Relaxed structures from a DFT study of the aqueous cleavage of the Si-N bond of Si(NHSiH3)2F-NHSiH3 (a cluster model of silicon nitride) by water (helped by acetic acid); 3 further explicit waters

They can include metastable forms and fragments. Learned potentials proposed many of the starting structures.

The reactants' complex (2 C, 1 F, 24 H, 3 N, 6 O and 4 Si atoms, singlet), relaxed in B3LYP-D4 in a continuum of water:
40
pbc="F F F"
F -0.429 -0.077 -2.732
Si -1.099 0.854 -1.581
N -2.094 1.986 -2.377
Si -3.678 2.566 -1.973
N 0.129 1.634 -0.707
Si 0.28 3.342 -0.451
N -1.982 -0.184 -0.537
Si -2.117 0.044 1.194
O 3.252 -4.1 -0.15
C 2.134 1.177 2.66
C 2.007 -0.111 1.901
O 1.752 -1.161 2.649
O 2.097 -0.166 0.672
O 2.084 -1.981 -1.446
O -0.512 -2.75 -0.678
O 1.128 -3.362 1.481
H -1.702 2.382 -3.235
H -3.916 2.33 -0.531
H -3.759 4.018 -2.269
H -4.752 1.882 -2.742
H 0.861 1.056 -0.277
H -0.931 3.91 0.195
H 0.494 4.087 -1.719
H 1.449 3.559 0.433
H -2.788 -0.654 -0.959
H -2.355 1.461 1.558
H -3.263 -0.78 1.647
H -0.883 -0.409 1.872
H 2.956 -3.337 -0.709
H 4.124 -3.842 0.187
H 2.761 1.886 2.107
H 2.525 1.01 3.672
H 1.122 1.608 2.751
H 1.545 -2.012 2.108
H 1.168 -2.324 -1.373
H 2.133 -1.349 -0.697
H -1.019 -1.908 -0.649
H -1.116 -3.405 -1.061
H 1.916 -3.71 0.999
H 0.475 -3.171 0.768

The products' complex (2 C, 1 F, 24 H, 3 N, 6 O and 4 Si atoms, singlet), relaxed in B3LYP-D4 in a continuum of water:
40
pbc="F F F"
F 2.778 -1.591 -1.674
Si 2.027 -1.156 -0.303
N 1.047 -2.443 0.23
Si -0.573 -2.448 0.861
N 3.225 -0.797 0.851
Si 3.295 -1.338 2.501
N 0.493 1.615 1.693
Si 1.822 2.805 2.054
O -2.467 2.37 -1.238
C -0.511 -1.718 -3.265
C -1.493 -0.68 -2.758
O -1.07 0.148 -1.881
O -2.67 -0.674 -3.198
O -4.638 0.997 -2.357
O -1.938 2.883 1.343
O 1.133 0.164 -0.622
H 1.484 -3.368 0.187
H -0.653 -3.428 1.972
H -1.585 -2.827 -0.158
H -0.891 -1.092 1.361
H 3.963 -0.146 0.575
H 3.444 -2.812 2.6
H 2.065 -0.961 3.246
H 4.466 -0.683 3.131
H 0.682 1.087 0.805
H 3.036 2.015 2.328
H 1.945 3.633 0.841
H 1.376 3.578 3.228
H -2.21 2.684 0.404
H -1.921 1.573 -1.471
H -0.923 -2.285 -4.109
H -0.275 -2.415 -2.446
H 0.431 -1.233 -3.561
H -3.366 2.084 -1.511
H -5.187 0.498 -1.734
H -3.922 0.363 -2.636
H -0.451 2.086 1.575
H 0.377 0.908 2.433
H -2.629 2.493 1.899
H 0.284 0.111 -1.195

An intermediate (2 C, 1 F, 24 H, 3 N, 6 O and 4 Si atoms, singlet), relaxed in B3LYP-D4 in a continuum of water:
40
pbc="F F F"
F 0.925 0.106 -2.362
Si 0.496 -0.664 -0.878
N -1.092 -1.106 -1.513
Si -1.473 -1.038 -3.219
N 1.843 -1.734 -0.98
Si 3.108 -1.695 -2.155
N 0.613 0.863 -0.034
Si 0.599 2.418 -0.81
O 3.162 0.637 1.35
C -3.663 1.656 1.661
C -2.826 0.604 1.005
O -2.81 0.654 -0.306
O -2.173 -0.227 1.649
O -0.453 0.469 3.792
O 1.565 -1.142 2.781
O -0.024 -1.54 0.761
H -1.489 -1.938 -1.07
H -1.596 0.366 -3.672
H -0.492 -1.742 -4.081
H -2.79 -1.706 -3.385
H 1.931 -2.456 -0.268
H 2.643 -1.975 -3.539
H 4.082 -2.754 -1.78
H 3.831 -0.397 -2.185
H 0.237 0.885 0.913
H -0.502 2.59 -1.791
H 1.88 2.704 -1.5
H 0.415 3.428 0.265
H 3.84 0.206 0.807
H 2.386 0.742 0.751
H -3.076 2.59 1.674
H -4.579 1.843 1.085
H -3.898 1.371 2.694
H -2.17 -0.024 -0.725
H -1.132 0.294 3.107
H -0.252 1.414 3.704
H 0.934 -0.535 3.238
H 2.242 -0.548 2.379
H 0.637 -1.455 1.532
H -0.879 -1.165 1.107

An intermediate (2 C, 1 F, 24 H, 3 N, 6 O and 4 Si atoms, singlet), relaxed in B3LYP-D4 in a continuum of water:
40
pbc="F F F"
F -1.161 -0.472 1.623
Si -0.709 -0.976 0.014
N -1.624 -2.426 0.226
Si -2.545 -2.867 1.621
N -1.336 0.504 -0.631
Si -2.276 1.692 0.202
N -0.162 -1.548 -1.846
Si -1.357 -1.626 -3.185
O 1.63 2.889 1.618
C 2.956 2.587 -2.091
C 2.281 1.298 -1.729
O 1.744 0.552 -2.543
O 2.3 1.034 -0.43
O 0.343 1.128 3.34
O 1.895 -1.07 2.899
O 0.935 -1.012 0.369
H -1.626 -3.126 -0.512
H -1.727 -3.017 2.853
H -3.643 -1.914 1.926
H -3.159 -4.189 1.324
H -1.129 0.752 -1.595
H -2.706 2.688 -0.815
H -3.492 1.116 0.83
H -1.531 2.422 1.259
H 0.598 -0.89 -2.113
H -0.755 -2.376 -4.309
H -2.568 -2.311 -2.692
H -1.647 -0.234 -3.585
H 2.439 3.264 1.996
H 1.938 2.317 0.884
H 3.038 2.687 -3.179
H 3.949 2.638 -1.621
H 2.358 3.42 -1.687
H 0.313 -2.452 -1.736
H -0.314 0.696 2.762
H 0.788 1.787 2.756
H 1.573 -1.804 3.444
H 1.397 -0.274 3.216
H 1.78 0.19 -0.187
H 1.212 -1.074 1.322

An intermediate (2 C, 1 F, 24 H, 3 N, 6 O and 4 Si atoms, singlet), relaxed in B3LYP-D4 in a continuum of water:
40
pbc="F F F"
F 0.211 2.05 1.857
Si 0.926 0.796 0.899
N 1.092 -0.198 2.29
Si 0.679 0.201 3.923
N 2.01 1.928 0.196
Si 2.075 3.631 0.498
N -0.694 0.603 0.007
Si -2.168 1.455 0.609
O -0.696 0.89 -2.868
C -1.137 -4.427 -0.299
C -0.583 -3.025 -0.178
O -1.395 -2.055 -0.264
O 0.665 -2.876 -0.001
O 1.822 -0.102 -2.722
O -2.333 -1.269 -2.727
O 1.619 -0.558 -0.156
H 1.538 -1.105 2.169
H 1.057 -0.972 4.755
H 1.413 1.385 4.441
H -0.771 0.453 4.113
H 2.705 1.577 -0.46
H 3.154 4.175 -0.368
H 0.811 4.329 0.152
H 2.406 3.969 1.906
H -0.567 0.865 -0.994
H -3.272 0.97 -0.25
H -2.403 1.06 2.008
H -1.994 2.908 0.434
H -1.031 1.606 -3.427
H -1.357 0.152 -2.922
H -1.605 -4.54 -1.291
H -0.357 -5.189 -0.173
H -1.928 -4.575 0.452
H -0.914 -0.431 -0.06
H 2.487 0.568 -2.942
H 0.946 0.323 -2.9
H -2.073 -1.609 -1.837
H -3.279 -1.073 -2.655
H 1.202 -1.519 -0.074
H 1.741 -0.372 -1.142

An intermediate (2 C, 1 F, 24 H, 3 N, 6 O and 4 Si atoms, singlet), relaxed in B3LYP-D4 in a continuum of water:
40
pbc="F F F"
F 1.134 0.499 -2.361
Si 0.543 -0.193 -0.904
N -1.09 -0.467 -1.743
Si -1.417 -2.153 -2.343
N 1.664 -1.487 -1.026
Si 2.945 -1.651 -2.182
N 0.735 1.311 -0.073
Si 0.986 2.862 -0.825
O 3.268 0.674 1.37
C -4.288 1.198 1.727
C -3.188 0.484 0.974
O -3.215 0.438 -0.282
O -2.255 -0.041 1.674
O -0.258 1.283 3.13
O 1.485 -0.964 2.611
O -0.213 -0.999 0.591
H -1.901 -0.159 -1.121
H -0.414 -2.446 -3.382
H -1.319 -3.062 -1.189
H -2.784 -2.128 -2.903
H 1.622 -2.217 -0.318
H 2.455 -1.8 -3.575
H 3.69 -2.885 -1.818
H 3.895 -0.51 -2.152
H 0.348 1.363 0.872
H -0.011 3.165 -1.883
H 2.341 2.979 -1.415
H 0.85 3.878 0.25
H 3.915 0.264 0.775
H 2.533 0.958 0.784
H -5.093 1.523 1.057
H -4.693 0.54 2.511
H -3.856 2.078 2.232
H -1.135 0.172 -2.548
H -1.058 0.912 2.701
H 0.367 0.533 3.123
H 1.813 -1.764 3.048
H 2.276 -0.489 2.25
H 0.424 -1.098 1.361
H -1.1 -0.602 1.001
